DFT results

1. Cd<sub>2</sub>MgTe<sub>3</sub> (P3m1): PET-OMAD-S (machine-learned potential) (remark: without LO-TO splitting) top optical phonon 251 cm⁻¹
2. ZnO (F-43m), +1.5% biaxial strain in the (001) plane, other dimensions held: SCAN computed band gap 0.99 eV [experiment: unstrained ZnO (zinc blende, F-43m): band gap = 3.27 eV]